DFT results

Crystal	Symmetry	System	Method	Remark	Result
MgO	Fm-3m	N on O's site, charge -1, atom: O with 6 Mg at 2.06 to 2.14 Å, 3.0 Å from the defect	r2SCAN ΔSCF	such values missed their lab check	O 1s core-level shift relative to the perfect crystal -0.54 eV; initial-state term of ΔE<sub>B</sub>(O 1s) (defective minus perfect crystal) -0.52 eV; final-state relaxation contribution to the O 1s BE shift from the perfect-lattice value -0.02 eV
aqueous-phase oxidation of Ge(GeH<sub>3</sub>)(SiH<sub>3</sub>)(OH)-SiH<sub>3</sub> (a cluster representing SiGe) at the Ge-Si bond by the HO<sub>2</sub>⁻ ion	-	3 extra explicit H2O, [etchant] = 1 M, multistep oxidation pathway	LC-ωPBE-D3(BJ)/SMD//B3LYP-D4	this method missed its lab check	G<sub>rel</sub> of the reactant complex (RC) at 25 °C, with the infinitely separated reactants set to zero 9.0 kJ mol⁻¹; ΔG of TS1 for Si-O bond formation at 25 °C with respect to the separate reactants 26.6 kJ mol⁻¹; free energy ΔG of the first reaction intermediate (scissile bond intact) relative to the separate reactants at 25 °C 11.8 kJ mol⁻¹; Gibbs energy of the Ge–Si cleavage transition state (TS2) at 25 °C measured from the reactants at infinite separation 59.1 kJ mol⁻¹; Gibbs free energy of the second intermediate (bond cleaved, nothing in its place) relative to the separated reactants at 25 °C 17.6 kJ mol⁻¹; Gibbs energy of the third transition state relative to the separated reactants (Ge-O forms and O-O breaks, 25 °C) 75.1 kJ/mol
clean c-TaN(100) substrate, distorted, after NH adsorption	-	coverage 0.65 × 10¹⁴ cm⁻², molecular state	RPBE	the same calculation in r2SCAN+rVV10 missed its lab check; the thin slab distorts; the surface is metastable, as it has a lower form	adsorption energy E<sub>ads</sub> (negative = exothermic) -4.82 eV
low-density amorphous structure of InGaZnO<sub>4</sub> at 5.24 grams per cubic centimetre	-	In atom (with a share of the trapped electrons; neighbours O at 2.13, 2.14, 2.21 and 2.24 Å; nearest metal In at 2.81 Å; 1.72 Å from the defect) at an O vacancy (charge 0; the missing O was bonded to 2 In and 1 Ga; nearest metals In at 1.7 Å, In at 1.8 Å, Ga at 2.2 Å, Ga at 2.9 Å and In at 3.4 Å)	DFT-r2SCAN	a learned potential made the glass	increase in s-electron count within the atomic sphere relative to the same atom without the defect 0.08
gas-phase dissociative ionization e⁻ + TMDSO → CH3SiH(O)CH3 + SiHMe2⁺ + 2 e⁻	-	parent molecule: 1,1,3,3-tetramethyldisiloxane	CCSD(T)//ωB97X-D3(BJ)	not checked against measurements	thermochemical threshold at 0 K 12.60 eV
monoclinic HfO<sub>2</sub>	No. 14	point defect S<sub>O</sub>, O site with 3 Hf ligands, mean bond length 2.08 Å, net spin moment 1 μB when the charge is +1 and 0 μB when it is 0	DD-r2SCAN	it has rearranged away from the named sites; one charge is never the lowest (negative U); such values missed their lab check	luminescence band width at 0 K for capture of an electron by the defect with charge +1 0.62 eV
pair of neutral H and Li atoms in vacuum	-	lowest-lying state found, measured from the free-atom dissociation limit	scalar-relativistic MP2	not checked against measurements; less sure, as one determinant describes the pair poorly	interaction energy at a separation of 0.25 Å 65.25 eV; interaction energy at a separation of 0.3 Å 47.95 eV; interaction energy at a separation of 0.35 Å 36.90 eV; interaction energy at a separation of 0.4 Å 29.30 eV; interaction energy at a separation of 0.45 Å 23.68 eV
gas-phase dissociative electron attachment e⁻ + InMe(PH3) → InMe⁻ + PH3	-	-	r2SCAN-D4//ωB97X-D3(BJ)	not checked against measurements	thermochemical threshold at 0 K -0.13 eV
GeAsSe	No. 52	point defect P<sub>i</sub>, optimal growth conditions for doping, P at 0 eV on a chemical-potential scale where the pure element is 0	r2SCAN+rVV10 with HSE06 band edges	a lower state may be missing; the defect may not keep this charge in a larger cell; not checked against measurements	defect formation energy at the valence band maximum (q = -2) 5.49 eV
pair of neutral Be and Zr atoms in vacuum	-	lowest-lying state found, unrestricted orbitals	scalar-relativistic r2SCAN	-	net number of unpaired spins at a separation of 1.5 Å 0.00; net number of unpaired spins at a separation of 1.6 Å 0.00
2H polytype of WS<sub>2</sub> (P63/mmc) with niobium replacing 12.5% of the tungsten (2.3×10²¹ dopant atoms per cm³)	-	ordered uncharged dopants in a bulk layered crystal, r2SCAN+rVV10-optimized lattice of the undoped material, spin-orbit effects ignored	r2SCAN on r2SCAN+rVV10 geometries	the same calculation in HSE06 missed its lab check	c-axis optical mass m*<sub>opt</sub> (undoped host, rigid bands, same hole concentration) 1.12 m₀; optical effective mass perpendicular to the c axis of the undoped host in the rigid-band approximation at the same hole concentration 0.761 m₀
cubic AlP	-	point defect N<sub>i</sub>	DFT-HSE06	a lower state may be missing; this method missed its lab check	lowest thermodynamically stable charge state -1 e
BiAlO<sub>3</sub> perovskite	-	fully relaxed, R3c, pseudocubic setting, a ≤ b ≤ c	DFT-PBEsol	the same calculation in r2SCAN+rVV10 missed its lab check; the cell is polar, so this may be a frozen ferroelectric's response	soft-mode wavenumber along a 82 cm^-1; soft TO mode frequency for E ∥ b 81 cm^-1; c-axis soft-mode frequency 81 cm^-1; proportion of the ionic dielectric response along a arising from the soft phonon 0.26; fraction of the b-axis ionic permittivity due to the soft mode 0.19; fractional soft-mode contribution to ε<sub>ion</sub> along c 0.19
hydroxylated monoclinic ZrO2(-111), with 4.5 bridging OH per nm²	-	surface O atom (bonded to 3 Zr, and to Hf of the adsorbate; 0.6 Å below the adsorbate-free surface's top heavy atom) beside reacted Hf(NEtMe)4 (turned into C12H33HfN4 (with H from the slab, on O and Zr)), coverage 0.75 per nm²	r2SCAN ΔSCF on r2SCAN+rVV10 geometries	its lab check passed, but had no case like this; other products may be lower	O 1s binding energy (referenced to the vacuum level of the adsorbate-free surface, calibrated to one measured line) 534.46 eV; O 1s core-level shift with respect to the substrate line -0.20 eV; O 1s initial-state shift vs. the substrate line -0.05 eV; final-state contribution to the O 1s core-level shift relative to the substrate peak -0.15 eV
surface reaction CH<sub>3</sub>CNCH<sub>2</sub>* → CH<sub>3</sub>CNCH* + H* on the Ni-terminated δ-Ni<sub>2</sub>Si(100) surface (axes b < a < c)	-	-	optB88-vdW//rev-vdW-DF2	not checked against measurements	reaction energy for separately adsorbed reactants and products 0.44 eV
aqueous-phase [PtCl₅(H₂O)]−	-	singlet octahedral complex	ωB97M-V/SMD//B3LYP-D4 with no outer waters	-	intrinsic atomic orbital partial charge on platinum 1.24 e; mean IAO ligand charge ⟨q(Cl)⟩ -0.49 e; total IAO partial charge of the H₂O ligand 0.21 e; highest IAO charge on any H atom 0.445 e
gaseous Al(O2CH)2⁺	-	singlet, cation of: bis(formato)aluminium	ωB97X-D3(BJ)	-	Al Hirshfeld charge 0.90 e; Hirshfeld charge on each formato ligand 0.05 e
Si(100)-2×1 with the dangling bond of every dimer atom saturated by one Cl	-	etch step (*Si)2(*SiCl)Si• + XeF2(g) → (*Si)2(*SiCl)SiF + XeF(g) (the dangling bond taking F from XeF2), periodic slab with a lateral area of 1.18 nm²	r2SCAN+rVV10	-	length of the newly formed Si–F bond in the product 1.60 Å
OH-terminated amorphous SiO<sub>2</sub> (4.1 OH nm⁻²)	-	reaction O-H* + Ru(tmm)(CO)3 → O-Ru(CO)3(tmm·H)* (Ru(tmm)(CO)3 = tricarbonyl(trimethylenemethane)ruthenium) at a full inhibitor layer of butyltrihydroxysilane (bound by Si(nBu)(OH)3 + H* → SiC4H11O2* + H2O; 2.8 per nm²), less one molecule per cell,, lateral cell area: 1.45 nm²	rev-vdW-DF2//r2SCAN+rVV10	not checked against measurements; one patch of a glass that a learned potential made; the slab has a lower form	transition-state energy referenced to the reactants at infinite separation 0.42 eV; activation energy E<sub>a</sub> referenced to the adsorbed state 0.97 eV; ΔE<sub>TS</sub>, inhibited minus uninhibited surface, each at its best site 0.18 eV; energy change of reaction from isolated reactants to adsorbed products -0.40 eV
an O vacancy in a stack of amorphous HfO2 between TiN(001) electrodes with 5.2 more O per nm²	-	6.1 Å from the electrode's outer plane at interface 1, in the amorphous HfO2, at a site bonded to 3 Hf, 8.6×10¹³ per cm²	DFT-HSE06	one site in one model	defect charge state q at the Fermi level of the electrode 2 e; defect-induced gain in Bader electrons of the electrode 0.78; closest Hf-Hf approach across the vacancy 3.61 Å
otherwise bare Ge(001)-2×1 with one C atom paired with the first atom in its dimer	-	reaction Cl* + H* → HCl(g) (recombinative desorption) at neighbouring atoms of two dimers in one row (Ge-Cl and Ge-H), 2.56 nm² slab cell	transition-state theory on RPBE//r2SCAN+rVV10	r2SCAN+rVV10 missed its lab check on barriers	log10 of k in 1/s for the activated step at a temperature of 300 °C 0.9; log10 of k in 1/s for the activated step at a temperature of 400 °C 2.7; log10 of k in 1/s for the activated step at a temperature of 500 °C 4.1
RuTi	Pm-3m	Cu on Ru's site, rich limits set by the pure elements or spontaneous vacancies, ignoring other compounds	RPBE on r2SCAN geometries	not checked against measurements	defect formation energy of dissolved Cu, Ru-rich chemical potentials, bulk Cu reference 1.56 eV; defect formation energy of dissolved Cu, Ti-rich chemical potentials, bulk Cu reference 0.08 eV
first transition state in the aqueous cleavage of the Si-C bond of Si(OH)3-CH2SiH3 (a cluster model of SiC or SiCO) by OH⁻	-	6 further explicit waters, etchant at 1 mol/L, associative path; at this point: Si-O forms	B3LYP-D4/C-PCM	-	Si-C bond distance (bond to the leaving group) 1.861 Å; imaginary frequency magnitude 189 cm^-1; forming Si–O bond distance 2.371 Å; angle θ between the incipient bond and the bond to the leaving group (LG) 84 deg
Al<sub>5</sub>Mo	No. 167	at the r2SCAN equilibrium geometry	PBEsol + Boltzmann transport with a constant mean free path	not checked against measurements	three-axis average of the transverse orbital MR at a field-mean free path product of 100 T nm 1.8 %; three-axis average of the transverse orbital MR at a field-mean free path product of 1000 T nm 32 %; longitudinal orbital magnetoresistance Δρ/ρ at Bℓ = 100 T nm, averaged over three axes 0.87 %; longitudinal orbital magnetoresistance Δρ/ρ at Bℓ = 1000 T nm, averaged over three axes 18 %